Computed values

an antiparallel bilayer of GaSe-type InS on ZrSe2 sliding from AbC AccA to AbC BaaB stacking (atomic planes listed from the bottom, A/B/C for anions, layers strained to share one in-plane unit cell) was studied in rev-vdW-DF2 (remark: not checked against measurements; sensitive to the choice of valence shells), where its interlayer binding energy (in AbC AccA stacking) equals 17.49 meV/Å², its sliding barrier (out of AbC AccA stacking) equals 22.14 meV per unit cell, its sliding barrier per area (out of AbC AccA stacking) equals 1.750 meV/Å², its sliding barrier (out of AbC BaaB stacking) equals 8.87 meV per unit cell and its peak interlayer shear stress (out of AbC AccA stacking) equals 347 MPa.
Within HSE06 hybrid DFT, HfO2:Sr,Nb (3.12 and 6.25 cat%, respectively) in the monoclinic P21/c phase (zero pressure, one Hf29Nb2SrO64 SQS) (remark: not checked against measurements) is found to have a calculated band gap (counting any defect levels) of 4.6 eV.
Within r²SCAN+rVV10, Mg,Nb-codoped polar orthorhombic ZrO2 (Pca2₁) with 6.25% Mg and 12.5% Nb on the cation sites (zero pressure, one Zr26Nb4Mg2O64 SQS) (remark: not checked against measurements) is found to have a Hill bulk modulus of 190 GPa and a Hill shear modulus of 101 GPa.
La on Ru's site in Ru2Al3 in I4/mmm (rich limits set by the pure elements or spontaneous vacancies, ignoring other compounds) was studied in r2SCAN meta-GGA (remark: not checked against measurements), where its solution energy (Ru-rich, La from bulk La) equals 4.71 eV and its solution energy (Al-rich, La from bulk La) equals 2.79 eV.
the reaction Co(acac)2(g) + 5/3 (CH3)2NNH2(g) → Co(s) + 5/3 CH3NCH2(g) + 5/3 HCN(g) + 4 CO(g) + 13/3 CH4(g) (acac: acetylacetonate) was studied in RPBE//rev-vdW-DF2 (remark: this method missed its lab check, putting depositions too far uphill), where its electronic reaction energy equals 2.16 eV, its reaction free energy with each gas at 1 bar (200 °C) equals -5.36 eV, its reaction free energy with each gas at 1 bar (300 °C) equals -6.74 eV and its reaction free energy with each gas at 1 bar (400 °C) equals -8.11 eV.
Within r²SCAN with HSE06 band edges, the Na_Al defect in Ga3AlP4 in P-43m (alloy with ordered site occupancies, growth conditions best suited to forming the defect, μ_Na − μ_Na(elemental) = -0.71 eV, μ_Al − μ_Al(elemental) = -1.18 eV) (remark: not converged with the cell's size; not checked against measurements) is found to have a formation energy with Fermi level at valence band top (charge +1) of 3.27 eV.
Within HSE06-D3(BJ)//r²SCAN+rVV10, the etch step (*N)(*O)2Si(NH2) + HF(g) + H2O(g) → (*N)(*O)SiF(NH2) + *OH + H2O(g) (HF breaking the Si-O back bond, with H2O as the proton's relay) on amorphous Si2N2O with 1.7 NH2, 3.4 OH and 3.4 NH per nm² (at the Si that starts bonded to O at 1.63, O at 1.64, N at 1.71 and N at 1.72 Å, whose 1.63 Å bond breaks, 1.18 nm² cell) (remark: its edge-sharing tetrahedra may be unusually reactive; one patch of a glass that a learned potential made; one site of one small amorphous model; the surface is metastable, as it has a lower form) is found to have a calculated gap of the thin slab with its surface states (after the step, with any gaseous product gone) of 5.14 eV, a highest occupied level of the slab (after the step, with any gaseous product gone, relative to vacuum) of -6.25 eV and a lowest unoccupied level of the slab (after the step, with any gaseous product gone, relative to vacuum) of -1.11 eV.
CH3CH(CH3)NC(CH2)NC(CH3)CH3 adsorbed on Al/Cu-terminated η2-CuAl(001) (axes b < c < a) was studied in rev-vdW-DF2, where its net Bader charge on the adsorbate equals -2.00 e, its work function change on adsorption (one adsorbate per 1.48 nm²) equals -0.20 eV and its highest harmonic wavenumber of the adsorbate equals 3075 cm-1.
the reaction Rh(EtCp)(cod)* + O* → Rh(cyclo[CH2CH2CHCHCH2CHCHCH])(EtCp)* + OH* on Rh(100) (cod: 1,5-cyclooctadiene) was studied in harmonic transition-state theory on rev-vdW-DF2 (remark: this method missed its lab check on barriers; an adsorbed state has a lower form, perhaps behind a barrier; a lower path, on which other bonds change too, may exist), where its log10 of the forward rate constant in s⁻¹ (200 °C, per site at unit coverages) equals -1.2, its log10 of the forward rate constant in s⁻¹ (300 °C, per site at unit coverages) equals 1.3 and its log10 of the forward rate constant in s⁻¹ (400 °C, per site at unit coverages) equals 3.0.
Within r2SCAN meta-GGA, one iodine atom captured by a single vacancy in Mo (molybdenum) in Im-3m (iodine with 14 Mo in its first coordination shell) is found to have a Bader charge of I of -0.65 e and a Bader volume of I of 20.2 Å³.
Within PBEsol ΔSCF on r²SCAN+rVV10 geometries, a Si atom (bonded to 2 H and 2 N) of intact adsorbed SiH2(NEt2)2 on pristine Ir(111) (at a coverage of 0.63/nm²) (remark: its lab check passed, but had no case like this; at best metastable, as a reacted form is lower; a charge-transfer final state, so the main line may lie higher) is found to have a core-level Si 2p3/2 binding energy (from the Fermi level, calibrated to one measured line) of 100.68 eV.
A B atom (in BCl2; bonded to 2 Cl, and to O of the surface) of reacted BCl3 (split into BCl2 (on O and Zn) and Cl (on Zn)) on bare wurtzite ZnO(10-10) (coverage 0.75 per nm²) was studied in r²SCAN+rVV10 (remark: other products may be lower), where its shortest bond length B-Cl equals 1.75 Å, its longest bond length B-Cl equals 1.82 Å, its bond length B-O (to the surface) equals 1.33 Å and its height above the adsorbate-free surface's top heavy atom equals 1.4 Å.
Within r2SCAN meta-GGA, Zn_i at the Ga-terminated core of the 30° Shockley partial in GaP (gallium phosphide) in F-43m (Burgers vector 1/6⟨112⟩, line along ⟨110⟩, glide plane (111), core structure: glide set, with its core atoms paired along the line, one defect per 15.4 Å of line) is found to have a distance from Zn to its nearest atom (at the core, charge 0) of 2.32 Å, a Löwdin charge of Zn (at the core, charge 0) of 1.29 e, a distance of its best site from the core's centre (charge 0) of 3.1 Å and an excess Voronoi volume of its best site in the clean core (charge 0) of 4.4 %.
Within r2SCAN meta-GGA, ZnO (P63mc) with Hf on 6.25% of the Zn sites (2.6×10²¹ cm⁻³) (periodic array of neutral dopants, at the undoped r2SCAN lattice, site symmetry 3m, no spin-orbit coupling) (remark: not checked against measurements; another form is close in energy, and other methods may prefer it) is found to have a number of free electrons per dopant of 2.
Boron trapped by the phosphorus vacancy in MoP (molybdenum phosphide) in P-6m2 (boron with 6 Mo in its first coordination shell) was studied in r2SCAN meta-GGA (remark: not checked against measurements), where its binding energy of interstitial B to the vacancy (positive if they attract, without zero-point energy) equals 4.41 eV and its binding energy of interstitial B to the vacancy (positive if they attract, with zero-point energy) equals 4.42 eV.
Within r²SCAN+rVV10, bare buckled-dimer Si(100), p(2×2) cell, following sulfur adsorption to 3.4 × 10¹⁴ cm⁻² (in-plane supercell area: 1.18 nm2) (remark: a rebuilt layer, which a real surface needn't reach; this method missed its lab check on level shifts) is found to have a highest occupied level of the slab's upper half (relative to vacuum) of -5.98 eV and a lowest unoccupied level of the slab's upper half (relative to vacuum) of -5.23 eV.
the gas-phase ion-pair formation e⁻ + AlH2(NiPr2) → AlH2⁻ + NiPr2⁺ (rearranged) + e⁻ was studied in CCSD(T)//ωB97X-D3(BJ) (remark: not checked against measurements), where its thermochemical threshold energy at 0 K equals 7.60 eV.
Within r2SCAN meta-GGA, Ga on Hf's site in amorphous Hf41Si11N48 (mean over sites) (remark: not checked against measurements; a learned potential made the glass; some hops differ from the host atom's; only 1 site gave a value; sites were chosen for an easy hop of the host's atom) is found to have a binding energy to a neighbouring Hf vacancy (positive if they attract) of -0.07 eV and an activation energy of the vacancy hop relative to Hf's own (barrier difference less binding) of -0.82 eV.
Within ωB97M-V/SMD//B3LYP-D4, the aqueous-phase hydrolysis of the Al-N linkage by water in the AlCl2(H2O)-NHAl(OH)2(H2O) cluster representing AlN (microsolvated by 3 additional waters, hydrolysis in pure water) (remark: this method missed its lab check; includes the metal's uptake of water; the metal may hold too few waters; forms with a further bridge, which can be much lower, were left out) is found to have a Gibbs energy of the reactant complex relative to the separated reactants (25 °C) of -22.9 kJ/mol, a Gibbs energy of the transition state relative to the separated reactants (Al-N breaks and H transfer, 25 °C) of 39.3 kJ/mol and a Gibbs energy of the product complex relative to the separated reactants (25 °C) of -66.5 kJ/mol.
The Zr_Hf-C_O complex in ferroelectric orthorhombic hafnium oxide (charge +1, spin 1/2, on the O site with 4 Hf at a mean 2.18 Å, about C1 symmetry, nucleus: C with 1 O at 1.43 Å, 3 Hf at 2.22 to 2.52 Å and 1 Zr at 2.25 Å, part of the defect and with the most spin) was studied in HSE06 hybrid DFT (remark: the electron may be partly the host's own), where its principal ¹³C hyperfine value (smallest in size) equals -5.35 MHz, its principal ¹³C hyperfine value (middle in size) equals -10.2 MHz, its principal ¹³C hyperfine value (largest in size) equals 181 MHz and its core-polarization part of the isotropic ¹³C hyperfine coupling equals -72.5 MHz.
O-site F in amorphous Ga-Zn mixed oxide ([Ga]:[Zn] = 1:1) (Fermi level at the CB minimum, reservoirs ½F2 and ½O2) was studied in HSE06 (relaxed in HSE06) (remark: a learned potential made the glass; not checked against measurements), where its standard deviation over sites of the formation energy (charge +1) equals 0.32 eV.
Within HSE06 hybrid DFT, vacant O site near the boundary between HfO2 and GaAs(110) (0.0 Å into the GaAs from interface 1, the upper (110) face of GaAs against HfO2, site bonded to 1 Ga + 1 Hf) (remark: one site in one model; this method missed its lab check; includes rebonding) is found to have a mass-weighted displacement ΔQ between the charge states (0/-2) of 14.0 amu^½ Å.
An ordered monolayer of the phosphonic acid C11H23O3P (R-PO(OH)2 → RPO3H* + ½ H2, R = undec-10-enyl) on bare RuAl(110) (3.19 molecules per nm², 2 per cell) was studied in optB88-vdW on rev-vdW-DF2 geometries (remark: this kind of calculation missed its lab check; r2SCAN+rVV10's magnetism here may be an artefact; such changes were mostly too negative; noisy by about 0.05 eV), where its change in work function on coating equals -1.22 eV.
the vapor-phase conversion of InCl3 to In((CH3)3CNH)Cl2 by protonolysis with (CH3)3CNH2 (byproduct HCl) was studied in ωB97M-V//ωB97X-D3(BJ), where its reaction enthalpy at 298 K equals 81.5 kJ/mol, its Gibbs energy of reaction at 100 °C and 1 bar equals 87.4 kJ/mol, its Gibbs energy of reaction at 200 °C and 1 bar equals 89.6 kJ/mol, its Gibbs energy of reaction at 300 °C and 1 bar equals 91.7 kJ/mol and its Gibbs energy of reaction at 400 °C and 1 bar equals 93.9 kJ/mol.
Zn-Zr co-doped h-BN-like AlN (8.33% Zn, 8.33% Zr of cation sites), constrained to be planar (in-plane cell vectors of the wurtzite phase's (0001) plane scaled by +3% biaxial strain, one special quasi-random Al40Zn4Zr4N48 cell) was studied in r²SCAN+rVV10 (remark: not checked against measurements), where its energy relative to the wurtzite film equals 171.9 meV per formula unit.
Within PBEsol ΔSCF on r²SCAN+rVV10 geometries, a W atom (in F4W; bonded to 4 F, and to 3 O of the surface) of the adsorbed product of the step WF5* → WF4* + F* (earlier: WF6 dissociates at its bond to F) on clean α-Al2O3(0001) (at a coverage of 0.73/nm²) (remark: its lab check passed, but had no case like this; its calibration, in a metal, may not carry over; the product may have lower forms; less sure, as electrons probably drifted into a level that the hole pulls down; functionals disagree widely; less sure for a transition metal in a compound) is found to have a core-level W 4f7/2 binding energy (from the vacuum level of the adsorbate-free surface, calibrated to one measured line) of 41.55 eV.
Within r2SCAN meta-GGA, the F_O-Al_Hf complex in HfZrO4 (HZO) in Pc (ferroelectric orthorhombic phase with alternating (001) planes of Hf and Zr, q = -2, at the O site neighboring 2 Hf at 2.04–2.13 Å and 1 Zr at 2.17 Å) (remark: such values missed their lab check) is found to have an initial-state O 1s binding-energy shift from the perfect crystal (one atom 2.1 Å from the defect's centre) of -0.43 eV, an initial-state O 1s binding-energy shift from the perfect crystal (one atom 2.2 Å from the defect's centre) of -0.41 eV, an initial-state O 1s binding-energy shift from the perfect crystal (one atom 2.3 Å from the defect's centre) of -0.49 eV, an initial-state O 1s binding-energy shift from the perfect crystal (one atom 2.5 Å from the defect's centre) of -0.50 eV, an initial-state O 1s binding-energy shift from the perfect crystal (one atom 2.7 Å from the defect's centre) of -0.75 eV and an initial-state O 1s binding-energy shift from the perfect crystal (one atom 2.9 Å from the defect's centre, the lower in value of 2 sorts there) of -0.29 eV.
Within r²SCAN+rVV10, the band of the Si-O stretch of OH bonded to Si (mixed with the bend of OH bonded to Si; motion of the slab's own bonds; 6 modes per cell) at the reacting site before the step O-H* + Mo(NMe2)4 → O-Mo(NMe2)3* + HNMe2 on α-cristobalite SiO2(101) with 4.9 single silanols per nm² (1.6 nm² cell) (remark: such values missed their lab check in r2SCAN+rVV10) is found to have a harmonic wavenumber (intensity-weighted mean) of 916 cm-1 and a harmonic wavenumber with D in place of H of 879 cm-1.
Within LAK on r²SCAN geometries, an O atom (bonded to 1 Ga and 2 Zn; 3.26 Å from the defect) at an O vacancy with one H 2.5 Å away (charge -1; as H on metal; the missing O was bonded to 1 Ga and 3 Zn; the metals nearest to the vacant site are Ga at 1.6 Å, Zn at 1.6 Å, Zn at 1.7 Å, Zn at 2.5 Å and Ga at 3.2 Å) in Ga-Zn-O in the amorphous phase (Ga:Zn at. ratio 1:5) (remark: such values missed their lab check; a learned potential made the glass; metals trap two of the electrons, and in HSE06 such forms are almost never as stable as charge +1) is found to have a quadrupole coupling C_Q of ¹⁷O of 4.28 MHz.
Ga on In's site next to interstitial F in bixbyite In2O3 in Ia-3 (in its lowest form at each charge) was studied in r2SCAN meta-GGA (remark: the supercell may bias an open shell's anisotropy; not checked against measurements), where its slope of the formation energy with tensile biaxial strain in the (001) plane (charge 0, minimum over orientations) equals -18 meV/%, its slope of the formation energy with tensile biaxial strain in the (001) plane (charge 0, maximum over orientations) equals 29 meV/%, its slope of the formation energy with tensile strain under uniaxial stress along [110] (charge 0, minimum over orientations) equals -56 meV/% and its slope of the formation energy with tensile strain under uniaxial stress along [110] (charge 0, maximum over orientations) equals 44 meV/%.
(Sr, Mo):ZrO2, antipolar orthorhombic Pbca, Sr/(all cations) = 3.12%, Mo/(all cations) = 3.12% (zero pressure, one Zr30SrMoO64 SQS) was studied in r²SCAN+rVV10 (remark: not checked against measurements), where its energy relative to the polar Pca21 phase equals -15.3 meV per formula unit.
Within r²SCAN+rVV10//rev-vdW-DF2, the reaction 5 TaI5(g) + 3 N2H4(g) → Ta5N6(s) + 6 H2(g) + 25/2 I2(g) (remark: this method missed its lab check, putting depositions too far uphill) is found to have an electronic reaction energy of 3.71 eV, a reaction free energy with each gas at 1 bar (200 °C) of -3.50 eV, a reaction free energy with each gas at 1 bar (300 °C) of -4.64 eV and a reaction free energy with each gas at 1 bar (400 °C) of -5.78 eV.